Computed values

Task: estimate the SevenNet-l3i5 (machine-learned potential) result for Fe2NiPtGe8 in Immm.
Answer: enthalpy of formation -0.09 eV atom⁻¹

Q: What does optPBE-vdW give for Y₄SeS₃ in Cmmm (remark: doubtful: it includes the strain energy of another functional's geometry)?
A: The enthalpy of formation is -2.10 eV atom⁻¹.

In the lab, PuS (Fm-3m) shows a formation enthalpy of -105 kcal/mol (298 K).
Q: What does SevenNet-l3i5 (machine-learned potential) give for B2 plutonium monosulphide?
A: The enthalpy of formation is -1.50 eV atom⁻¹.

Q: What does r2SCAN+D3(BJ) give for NaSeO₂F in P2₁/m (remark: doubtful: it includes the strain energy of another functional's geometry)?
A: The enthalpy of formation is -1.58 eV atom⁻¹.

Task: estimate the DFT (r2SCAN) result for Si₄AsN₃O₂ in Cc (ordering with P1 symmetry, 31% of pairs unlike).
Answer: enthalpy of formation -1.43 eV atom⁻¹

Q: What does PET-MAD-S 1.6 (machine-learned potential) give for LaLi₃Al₂ in P6/mmm?
A: The enthalpy of formation is -0.15 eV atom⁻¹.

Task: estimate the AM05 result for Ca₃RhO₆ in Fm3̄m.
Answer: enthalpy of formation -1.79 eV atom⁻¹

Q: What does BEEF-vdW give for Nb₂Co₂In in P4/mbm?
A: The enthalpy of formation is -0.10 eV atom⁻¹.

Q: What does LAK give for MgTaCo₂ in Fm3̄m?
A: The enthalpy of formation is -0.03 eV atom⁻¹.

Q: What does DFT (r2SCAN) give for Sr₂As₂O₂Se₃ in C2/m?
A: The enthalpy of formation is -1.59 eV atom⁻¹.

Q: What does r2SCAN+SOC give for SiSn in P3m1?
A: The enthalpy of formation is 0.17 eV atom⁻¹.

Q: What does PET-OMAD-S (machine-learned potential) give for WTi2Si2C5 in R3m?
A: The enthalpy of formation is 0.05 eV atom⁻¹.

Q: What does AM05 give for Li₃AgY₄Se₈ in P3̄m1 (remark: doubtful: it includes the strain energy of another functional's geometry)?
A: The enthalpy of formation is -1.62 eV atom⁻¹.

Q: What does vdW-DF2 give for Pb3Mg2S5 in I4/mmm (remark: doubtful: it includes the strain energy of another functional's geometry)?
A: The enthalpy of formation is -0.99 eV atom⁻¹.

Task: estimate the rVV10 result for C14H18Ag2Cl4P2 in C2/m.
Answer: enthalpy of formation -0.17 eV atom⁻¹

Task: estimate the DFT-PBEsol result for Pb2AlNbO6 in Fm-3m.
Answer: enthalpy of formation -2.26 eV atom⁻¹